wurtzite indium(III) nitride, interstitial Ag atom (Ag_{i})
functional: DD-RSH-CAM
shortest Ag–N separation, defect charge +1: 2.28 Å